PbZrBa₂O₆ (P4/mmm) (+1% uniaxial strain along [001]) was studied in DFT-PBEsol (remark: doubtful), where its hole mass (harmonic mean over directions) equals 0.853 m_e.
CuIn₂ (P3̄m1) was studied in RPBE, where its density of states within about 0.2 eV of the Fermi level equals 0.352 states/eV per atom and its mean Fermi velocity equals 10.99 10⁵ m/s.